formula & symmetry & functional & compression modulus [GPa] \\
\hline
Li4B3C5 & Pmm2 & r²SCAN & 172 \\